Calculated properties

Ru (P63/mmc), ordered alloy with Y on 1 of 16 Ru sites, neutral Ru15Y cell of symmetry P-6m2, in tension along [0001], other stresses relaxed; DFT (r2SCAN) (remark: run without spin, though a magnetic state lies lower at the highest stress); true stress σ at a tensile strain of 15%: 28.4 GPa; true stress σ at a tensile strain of 17.5%: 28.4 GPa; true stress σ at a tensile strain of 20%: 27.6 GPa
m-ZrO₂(1̄11) surface, modified from bare by replacing O with 2 F (0.8 nm⁻²), recoil ejection of ZrF from the surface, 21.11 eV recoil along the outward surface normal applied to ZrF as a unit, bridging ligands included, 5 Zr-O, 1 Zr-F and 1 F-Zr surface bonds, Zr 1.15 Å beneath the topmost atom, 1.33 nm² supercell, T = 0 K, single MD trajectory; r2SCAN molecular dynamics (remark: may be off, as the trajectory didn't conserve energy well); potential energy gained by the system at time 105.12 fs: 12.40 eV; potential energy gained by the system at time 148.75 fs: 13.56 eV; potential energy gained by the system at time 211.45 fs: 13.11 eV; potential energy gained by the system at time 289.43 fs: 13.50 eV
formation of RhH(OH)Cl₃ from RhCl₃ and H₂O by gas-phase oxidative addition; r2SCAN-D4//ωB97X-D3(BJ) (remark: the same calculation in ωB97M-V missed its lab check on transition metals' reaction enthalpies; a ground state's spin is unsure; a species has a lower, rearranged form); molar reaction enthalpy ΔrH at T = 298 K: 19.8 kJ mol⁻¹
GaAs (F4̄3m, cubic), sheared along [11̄0] on (111), cell otherwise free to relax; RPBE (remark: the same calculation in r2SCAN missed its lab check); ideal shear strength τ_max (first peak of true stress vs. strain): 6.06 GPa
HNMe2 adsorbed on AlN(0001), with OH on three in four of the top Al atoms and H2O on the rest, coverage 1.00 per nm², intact; HSE06-D3//r2SCAN+rVV10 (remark: not checked against measurements; the slab has an unscreened polarization field; the surface is metastable, as it has a lower form; at best metastable, as a reacted form is lower in r2SCAN+rVV10); energy of adsorption, negative when adsorption is favorable: -0.64 eV
bare Si0.5Ge0.5(100), with buckled dimers (p(2×2)), surface Si atom (bonded to 2 Si and Ge, and to N of the adsorbate; 0.7 Å below the adsorbate-free surface's top heavy atom) beside intact adsorbed N2H4, coverage 0.82 per nm²; r2SCAN ΔSCF on r2SCAN+rVV10 geometries (remark: one random arrangement of the alloy); Si 2p3/2 core-level binding energy (CLBE, from the surface's pre-adsorption vacuum level, aligned to one measured peak): 104.77 eV; silicon 2p3/2 core-electron binding energy shift (ΔCEBE) from the same level in the substrate: 0.56 eV; Si 2p3/2 core-level shift excluding final-state screening, relative to the same line of the substrate: 0.38 eV; relaxation contribution to the Si 2p3/2 chemical shift with respect to the substrate peak: 0.18 eV
the reaction SiClN(C(CH3)(NCH3))(CH3)* → SiN(C(CH3)(NCH3))(CH3)* + Cl* on Ni/Si-terminated NiSi(010) (axes b < a < c); rev-vdW-DF2 (remark: this method missed its lab check); energy barrier for the surface reaction from the adsorbed initial state: 0.40 eV
dissociation of Ti(CH₃)Cl₃* into Ti(CH₃)Cl₂* and Cl* on the Si-terminated C54 TiSi₂(111) surface precovered with 17.6 Ti atoms/nm², lateral cell area: 1.36 nm²; harmonic transition-state theory on RPBE//rev-vdW-DF2 (remark: the program warned about an electronic state; it may split as it lands; may be too fast, as any rise to the separated fragments isn't counted); log10 of the rate constant of the forward reaction in s⁻¹ at 200 °C: 12.3; log10 of the rate constant of the forward reaction in s⁻¹ at 300 °C: 12.4; log10 of the rate constant of the forward reaction in s⁻¹ at 400 °C: 12.5
amorphous In-Zn mixed oxide with a molar In-to-Zn ratio of 1:2, O atom (bonded to 3 In and 1 Zn at 2.02 to 2.26 Å), sample 3, generated by quenching, no defect introduced; r2SCAN with semicore states (remark: such values missed their lab check; a learned potential made the glass); C_Q(¹⁷O): -2.68 MHz
one cobalt atom adsorbed on a 1T-phase ZrS₂ monolayer; DFT-PBEsol (remark: the same calculation in r2SCAN+rVV10 missed its lab check on metal adatoms); Ead, free-atom reference (negative for exothermic adsorption): -5.167 eV
diamond-cubic Ge, vacancy-fluorine pair (V_Ge–Fᵢ), at the measured lattice, charge -1, spin 1, about Cs symmetry, nucleus: Ge with 4 Ge at 2.45 to 2.50 Å, 2.5 Å from the atom with the most spin, mean of 2 alike; PBEsol on HSE06 geometries (remark: the ground state is unsure; probably depends on the cell's size; not a gapped ground state in this method); Voronoi spin population of the atom: 0.035 electrons
H interstitial in an amorphous Sn-Zn mixed oxide (Sn:Zn = 1:1 by moles of metal); HISS (remark: a learned potential made the glass; not checked against measurements; some of its traps are shallow in r2SCAN, and may ionise in a larger cell); standard deviation over samples of the +1/-1 occupancy level, each charge at its most stable site: 0.25 eV
SiF₄ + Si₂Cl₆ → SiCl₃SiF₃ + SiCl₃F (silylation, gas phase); ωB97M-V//ωB97X-D3(BJ) (remark: not checked against measurements); enthalpy of activation at 298 K (singlet pathway, from separated reactants): 288.1 kJ mol⁻¹
gaseous Se(iPr)Cl, name: chloro(isopropyl)selenium; G0W0@ωB97X-D3(BJ)//ωB97X-D3(BJ) (remark: not checked against measurements); vertical ionization energy from occupied level 12 (counted from the HOMO, degenerate levels as one): 21.6 eV; vertical ionization energy from occupied level 13 (counted from the HOMO, degenerate levels as one): 22.8 eV; vertical ionization energy from occupied level 14 (counted from the HOMO, degenerate levels as one): 25.2 eV; vertical ionization energy from occupied level 15 (counted from the HOMO, degenerate levels as one): 26.2 eV
fully NH-covered TiN(111), with NH on the N sites that continue the bulk lattice, surface Ti atom (bonded to 3 N, and to F of the adsorbate; 0.7 Å above the adsorbate-free surface's top heavy atom) beside reacted NF3 (split into F2HN (with H from the slab, with no bond to the surface) and F (on Ti)), surface coverage 1.08 nm⁻²; r2SCAN ΔSCF on r2SCAN+rVV10 geometries (remark: its lab check passed, but had no case like this; an idealized termination; its calibration, in a metal, may not carry over; other products may be lower); EB(Ti 2p3/2) (EF = 0, calibrated to one experimental line): 455.74 eV
initially bare rutile GeO2(110), after adsorbing 2.8 HBr per nm², removal of one surface atom as H2O(g), 1.07 nm² cell; r2SCAN+rVV10 (remark: not checked against measurements; an upper bound; sensitive to the slab's thickness); minimum removal energy over the sites sampled, any ligands coming from the surface: 3.52 eV
the gas-phase protolysis Ni(acac)2 + (CH3)3CNH2 → Ni((CH3)3CNH)(acac) + Hacac, Hacac: acetylacetone (enol), acac: acetylacetonate; collision-limit rate theory on r2SCAN-D4//ωB97X-D3(BJ) (remark: the same calculation in ωB97M-V missed its lab check on rates; no saddle was found, and the real rate may be far lower; a ground state's spin is unsure); upper bound on log10 k_HPL at 100 °C (k in cm³/molecule/s): -23.4; upper bound on log10 k_HPL at 200 °C (k in cm³/molecule/s): -20.4; upper bound on log10 k_HPL at 300 °C (k in cm³/molecule/s): -18.4; upper bound on log10 k_HPL at 400 °C (k in cm³/molecule/s): -17.0
diamond cubic Si (Fd3̄m, cubic), platinum-tellurium pair (Pt_Si–Te_Si), spin state with total moment 1 μB for defect charge +1 and 0 μB for defect charge 0; HISS (remark: the spin is unsure; such values missed their lab check); emission linewidth at 0 K for electron capture by the +1 charge state: 0.11 eV; 0 K emission peak width (FWHM) for capture of a VBM hole by the 0 charge state: 0.13 eV
H-containing amorphous SiOCN (11 at.% H, simulated as Si₄₀O₄₀N₁₈C₁₀H₁₄), reaction Si-O + HCl → Si-Cl + H-O of one molecule with one Si-O bond, one bond chosen as representative, 1.6 Å long, coordination 4 O at the attacked Si and 2 Si at the leaving O, angle at that O 142°; transition-state theory on r2SCAN+rVV10 (remark: not checked against measurements; the glass is a bond-switching model; may be several orders of magnitude too high; the attacked bond doesn't fully break; no tunnelling or back reaction); log10 of the rate constant in s⁻¹ from the pre-reaction complex at 25 °C: -18.9; log10 of the number of reactions per bond per second at 25 °C when equilibrated with the gas at 1 bar: -23.2
reaction Rh(C2H4)2(acac)* → Rh(C2H4)2* + acac* on Rh(211) precovered with 4.5 Si per nm², 1.78 nm² cell, acac: acetylacetonate; harmonic transition-state theory on r2SCAN+rVV10//rev-vdW-DF2 (remark: the same calculation in rev-vdW-DF2 missed its lab check on clean surfaces' barriers; the slab's lower magnetic state isn't used; may be too fast, as any rise to the separated fragments isn't counted); log10 of the rate constant of the forward reaction in s⁻¹ at 200 °C: 7.4; log10 of the rate constant of the forward reaction in s⁻¹ at 300 °C: 8.6; log10 of the rate constant of the forward reaction in s⁻¹ at 400 °C: 9.4; log10 of the fraction of gas-phase collisions with the surface that lead to reaction at 300 °C: 0.0
As dangling bond (backed by one As, one Ga and one In) with added S near the interface of Al₂O₃ on As-terminated In₀.₅Ga₀.₅As(001), 0.9 Å inside the In₀.₅Ga₀.₅As from interface 1, where its top As-terminated (001) surface meets Al₂O₃; DFT (r2SCAN) (remark: one site in one model; the site was built around H, so may be tight; a lower structure may be missing; the passivant also bonds to other atoms; not checked against measurements); binding energy with respect to atomic S (positive = exothermic binding), q = -1 → -1: 3.94 eV; energy released on binding a free S atom when EF lies at the top of the In₀.₅Ga₀.₅As valence band: 3.94 eV; binding energy with respect to free atomic sulfur for a mid-gap Fermi level in In₀.₅Ga₀.₅As (positive means favourable): 3.94 eV; Eb vs. free S atom (EF = Ec of In₀.₅Ga₀.₅As, > 0 if bound): 3.94 eV
amorphous HfO2 on amorphous Al2O3, O atom (bonded to 4 Hf at 2.05 to 2.37 Å; 2.3 Å from the defect's centre; 2.4 Å into the amorphous HfO2 from the interface) at interstitial H (charge -1; 3.5 Å into the amorphous HfO2 from the interface) in a stack; r2SCAN ΔSCF on HSE06 geometries (remark: atoms' shifts narrowly missed their lab check; one small model of the interface; includes a wider rearrangement of the stack); EB(O 1s, with defect) − EB(O 1s, same atom without defect): 0.10 eV
aqueous cleavage of the Ge-Ge bond of GeH3-GeH3 (a cluster model of germanium) by HF2⁻ with NH4⁺, 1 M pre-complexed etchant, +3 explicit H2O, direct reaction, no adduct formed; PBE0-D3(BJ)/SMD//B3LYP-D4 (remark: this method missed its lab check; the change with temperature is unreliable; ωB97M-V's barriers for Ge and SiGe are far above those from measured etch rates); log10 of the Eyring rate constant per bond (s⁻¹) at 80 °C and 1 M preassociated etchant: -10.9
4H-SiC (P63mc), B on C's site next to interstitial F, 4H polytype, charge +1, Cs symmetry, local vibrational mode: the highest of 2, mainly a stretch of F-B; RPBE at r2SCAN's lattice (remark: may lie within the host's longitudinal optical band); harm. freq.: 987 cm-1